Simulation summary

According to DFT (r2SCAN), Sc6RuCu in I4/mmm has a N(E_F) of 0.79 per eV per atom.
According to DFT (r2SCAN), CuVO3 in Im-3 has a N(E_F) of 0.27 per eV per atom.
According to DFT (r2SCAN), Y3Sc2S7 in Cm has a N(E_F) of 0.13 per eV per atom.
At the DFT (r2SCAN) level, BaCaPd2Zn2 in P-3m1 shows a N(E_F) of 0.37 per eV per atom.
According to DFT (r2SCAN), La2Ag5Al3 in P-4m2 has a N(E_F) of 0.61 per eV per atom.
According to DFT (r2SCAN), Hf3Ti2Rh3 in P63/mcm has a N(E_F) of 0.86 per eV per atom.
At the DFT (r2SCAN) level, ScTiAl2 in P4/mmm shows a N(E_F) of 0.78 per eV per atom.
At the DFT (r2SCAN) level, La4NSeS2 in P2/m shows a N(E_F) of 0.45 per eV per atom.
At the DFT (r2SCAN) level, Ca2YCu4Ge4 in Immm shows a N(E_F) of 0.40 per eV per atom.
At the DFT (r2SCAN) level, α-Pt12Si5 shows a N(E_F) of 0.31 per eV per atom.
According to DFT (r2SCAN), Ba2SrGa2Si2 in Immm has a N(E_F) of 0.29 per eV per atom.
According to DFT (r2SCAN), Ta2Nb6W in P-1 has a N(E_F) of 1.17 per eV per atom.
According to DFT (r2SCAN), Co4RuAl5 in P4/mmm has a N(E_F) of 0.24 per eV per atom.
According to DFT (r2SCAN), Y4RhGa12 in Im-3m has a N(E_F) of 0.27 per eV per atom.
According to r2SCAN+rVV10, BaCuVTe3 in Cmcm has a N(E_F) of 0.46 per eV per atom.
According to DFT (r2SCAN), RhAuZn4 in Immm has a N(E_F) of 0.23 per eV per atom.
At the DFT (r2SCAN) level, Sr3SnRuO7 in I4mm shows a N(E_F) of 0.19 per eV per atom.
At the DFT (r2SCAN) level, Y2CoGe2 in C2/m shows a N(E_F) of 0.54 per eV per atom.
According to DFT (r2SCAN), LaMg4Ag2 in Cmmm has a N(E_F) of 0.56 per eV per atom.
According to DFT (r2SCAN), Y2Zr3Si4 in P21/c has a N(E_F) of 0.61 per eV per atom.
According to DFT (r2SCAN), Sr2Ca3Rh2 in C2/m has a N(E_F) of 0.53 per eV per atom.
At the DFT (r2SCAN) level, ZrNbAl6 in P4/mmm shows a N(E_F) of 0.22 per eV per atom.
At the DFT (r2SCAN) level, Nb3Ru4Cu in I4/mmm shows a N(E_F) of 0.26 per eV per atom.
At the DFT (r2SCAN) level, Sr15Ca in P4/mmm shows a N(E_F) of 0.69 per eV per atom.